Computed values

We ran mBJ on La2GeSiO7 in Cm (remark: doubtful) and found that its orientationally averaged effective hole mass (harmonic average) is 2.268 m0.
We ran DFT-r2SCAN on Al2BN3 in P63mc and found that its orientationally averaged effective hole mass (harmonic average) is 0.834 m0.
When CdZnS2 in Ima2 (ε_biax = -4.5% in the (100) plane) is calculated with DFT-PBE, the orientationally averaged effective hole mass (harmonic average) is 0.481 m0, the strain energy per atom is 31.29 meV atom⁻¹ and the direction-averaged in-plane stress σ_ip (positive for tension) is -4.629 GPa.
We ran DFT-PBEsol on InPb2NbO6 in P4/mmm (remark: doubtful) and found that its orientationally averaged effective hole mass (harmonic average) is 0.651 m0.
We ran GLLB-SC on GeSiO4 in C2 (+4.5% uniaxial strain along [001], other dimensions held) (remark: doubtful) and found that its orientationally averaged effective hole mass (harmonic average) is 4.495 m0.
When a nanosheet of Sb4Se3Te3 is calculated with DFT (LDA) (remark: doubtful: the gap is so narrow that the bands may be inverted), the orientationally averaged effective hole mass (harmonic average) is 0.451 m0.
When cubic perovskite BTO is calculated with RPBE (remark: doubtful), the orientationally averaged effective hole mass (harmonic average) is 1.193 m0.
When SnWO5 in I4mm (pressure: 12 GPa) is calculated with DFT (LDA) (remark: doubtful), the orientationally averaged effective hole mass (harmonic average) is 1.453 m0.
We ran WC on TlNaI2 in P4/mmm and found that its orientationally averaged effective hole mass (harmonic average) is 0.571 m0.
We ran DFT-PBEsol on cubic cadmium selenide in F-43m (ε_biax = +1% in the (001) plane) and found that its orientationally averaged effective hole mass (harmonic average) is 0.113 m0, its strain energy per atom is 0.702 meV atom⁻¹ and its direction-averaged in-plane stress σ_ip (positive for tension) is 0.443 GPa. Measurements on unstrained CdSe (P63mc) find a hole mass of 0.6 m_e (density-of-states).
When PbZnNCl in P3m1 is calculated with DFT (LDA), the orientationally averaged effective hole mass (harmonic average) is 1.135 m0.
We ran DFT-PBEsol on a sheet of GaTe (remark: doubtful) and found that its orientationally averaged effective hole mass (harmonic average) is 2.166 m0.
We ran DFT-PBEsol on Pb3ZrTi2O9 in P4mm (-1.5% biaxial strain in the (001) plane) and found that its orientationally averaged effective hole mass (harmonic average) is 0.486 m0, its strain energy per atom is 2.721 meV atom⁻¹ and its direction-averaged in-plane stress σ_ip (positive for tension) is -2.099 GPa.
We ran DFT-r2SCAN on In2Ga2SeTe3 in Fmm2 and found that its orientationally averaged effective hole mass (harmonic average) is 0.340 m0.
When RbAgO in I4/mmm (-1.5% biaxial strain in (100), no Poisson relaxation) is calculated with DFT-PBEsol (remark: doubtful), the orientationally averaged effective hole mass (harmonic average) is 3.438 m0.
When PbY2Ta2O9 in I4/mmm (pressure: 4 GPa) is calculated with vdW-DF-cx, the orientationally averaged effective hole mass (harmonic average) is 0.894 m0.
When Rb2Ge2Cl3I3 in Pmmm is calculated with DFT-PBE (remark: doubtful: the gap is so narrow that the bands may be inverted), the orientationally averaged effective hole mass (harmonic average) is 0.049 m0.
When hexagonal diamond silicon (ε_biax = +0.5% in the (10-10) plane) is calculated with DFT-PBE, the orientationally averaged effective hole mass (harmonic average) is 0.259 m0, the strain energy per atom is 0.652 meV atom⁻¹ and the direction-averaged in-plane stress σ_ip (positive for tension) is 1.023 GPa. Measurements on unstrained Si (diamond, Fd-3m) find a hole mass of 0.5 m_e (298 K).
When CaPbZr2O6 in I-42m (using the SrPbZr2O6 cell parameters) is calculated with DFT-PBEsol, the orientationally averaged effective hole mass (harmonic average) is 1.347 m0.
We ran rSCAN on In4P3As in Cm (ε_biax = +1.5% in the (001) plane) and found that its orientationally averaged effective hole mass (harmonic average) is 0.140 m0, its strain energy per atom is 3.753 meV atom⁻¹ and its direction-averaged in-plane stress σ_ip (positive for tension) is 1.604 GPa.
We ran DFT-PBEsol on CdHgZn3S5 in R3m and found that its orientationally averaged effective hole mass (harmonic average) is 0.384 m0.
We ran DFT-PBEsol on InGa4AlN6 in P3m1 (uniaxial strain ∥ [0001]: -1%) and found that its orientationally averaged effective hole mass (harmonic average) is 0.621 m0, its strain energy per atom is 1.249 meV atom⁻¹ and its applied uniaxial stress (σ > 0 for tension) is -3.257 GPa.
When BaCaMgTeO6 in F-43m (using the BaSrMgTeO6 cell parameters) is calculated with DFT-r2SCAN, the orientationally averaged effective hole mass (harmonic average) is 1.211 m0.
We ran DFT-PBE on Ag2PbSnSe4 in I-4 and found that its orientationally averaged effective hole mass (harmonic average) is 0.732 m0.